the second transition state in the aqueous cleavage of the Si-O bond of Si(C3H7)(OH)2-OSiH3 (a cluster model of a low-k film or a silane's monolayer) by F⁻ (3 further explicit waters, etchant at 1 mol/L, associative path; at this point: Si-O breaks) was studied in B3LYP-D4/C-PCM, where its r(Si–O_leaving) equals 2.278 Å and its unsigned wavenumber of the imaginary mode equals 171 cm^-1.
Within transition-state theory with Eckart tunneling on PW6B95-D3(BJ)//ωB97X-D3(BJ), the gas-phase ligand exchange Ir(hfac)(CO)2 + AlH3 → IrH(CO)2 + AlH2(hfac) (hfac: hexafluoroacetylacetonate) (remark: not checked against measurements; overstated, as the saddle lies below the reactants; the pair may be trapped as a complex) is found to have a log₁₀[k_∞(100 °C)/(cm³ molec⁻¹ s⁻¹)] of -10.3, a log₁₀[k_∞(200 °C)/(cm³ molec⁻¹ s⁻¹)] of -10.9, a log₁₀[k_∞(300 °C)/(cm³ molec⁻¹ s⁻¹)] of -11.3 and a log₁₀[k_∞(400 °C)/(cm³ molec⁻¹ s⁻¹)] of -11.6.
Within harmonic transition-state theory on r2SCAN+rVV10//rev-vdW-DF2, the reaction AlH(N(CH3)2)2* → AlH(N(CH3)2)* + N(CH3)2* on Al/Rh-terminated RhAl(110) (remark: the same calculation in rev-vdW-DF2 missed its lab check on barriers) is found to have a base-10 logarithm of the forward reaction rate constant in s⁻¹ at 200 °C of 5.7, a base-10 logarithm of the forward reaction rate constant in s⁻¹ at 300 °C of 7.2, a base-10 logarithm of the forward reaction rate constant in s⁻¹ at 400 °C of 8.2, a log10 of the site-normalized backward rate constant in s⁻¹ at unit coverages, 300 °C of 9.6 and a log10 of the probability of reaction per surface impingement from the gas at 300 °C of 0.0.
A C atom (in C4H10Ga; bonded to 3 H and C; C-C 1.52 Å) of reacted GaEt3 (split into C4H10Ga (on W) and C2H5 (on W)) on bare (110)-oriented tungsten surface (coverage 0.88 × 10¹⁴ cm⁻²) was studied in r2SCAN ΔSCF on r2SCAN+rVV10 geometries (remark: its lab check passed, but had no case like this; other products may be lower), where its Fermi-referenced C 1s XPS binding energy calibrated to a single measured peak equals 284.63 eV.